Computed values

According to r²SCAN, titanium orthosilicate [P6_3mc] (remark: doubtful) has a m_h* (harmonic average over directions) of 1.806 mₑ.